Simulation summary

Formula  System  Theory  Remark  Formation energy (against CH4(g), H2O(g) and H2(g)) [eV]
CH₃CHOH coadsorbed with EtCp on Rh(111) (EtCp preadsorbed at 1.9 nm⁻²)  1.57 nm² cell  r2SCAN+rVV10//rev-vdW-DF2  the same calculation in rev-vdW-DF2 missed its lab check on clean surfaces; the slab's lower magnetic state isn't used  1.62